DFT results

r2SCAN gives Pb2TiSnO6 [Pmm2] a mean electron effective mass of 0.60 m_e. PBEsol predicts that InAsOF5 [C2/m] has a mean electron effective mass of 0.48 m_e. PBE predicts that ordered Ge0.5Si0.5O2 [C2221] ([010], [100] shear strain component = +2.4%) has a mean electron effective mass of 0.54 m_e. PBE gives Zn2CdSe3 [Cmc21] a mean electron effective mass of 0.08 m_e. r2SCAN predicts that TiCoBi [F-43m] has a mean electron effective mass of 1.95 m_e. r2SCAN predicts that CaNb2O6 [P42/mnm] (remark: doubtful) has a mean electron effective mass of 2.20 m_e. r2SCAN predicts that BCT-ZnO has a mean electron effective mass of 0.20 m_e. When ZnO (hexagonal, P63mc) is measured, the electron mass is 0.27 m_e (300 K). SCAN gives high quartz (SiO2) (biaxially strained by +1.5% in the (10-10) plane) a mean electron effective mass of 0.52 m_e. In experiments on SiO2 (amorphous), the electron mass is 0.5 m_e (film, tunnelling effective mass, thermally grown thin oxide, Fowler-Nordheim tunnelling). PBE gives GaAlO3 [Cm] (+1% (001) biaxial strain, out-of-plane dimension fixed) a mean electron effective mass of 0.30 m_e. PBEsol gives ordered Sn0.5Si0.5O2 [P21] ([001], [010] shear strain component = +0.75%) a mean electron effective mass of 0.59 m_e. PBEsol gives LiMgAs [Pnma] (remark: doubtful) a mean electron effective mass of 0.30 m_e. LDA gives MgSn2TeO6 [Fm-3m] (on the lattice of MgPb2TeO6) a mean electron effective mass of 0.47 m_e. PBE predicts that BiNbTe5 [Pm] (remark: doubtful) has a mean electron effective mass of 1.96 m_e. PBE gives GeSi2N4 [P21/m] a mean electron effective mass of 0.42 m_e. PBE predicts that HfZr2SiO8 [Pmm2] has a mean electron effective mass of 0.40 m_e. r2SCAN predicts that ordered Zr0.25Ti0.75O2 [P2/m] (remark: doubtful) has a mean electron effective mass of 0.89 m_e.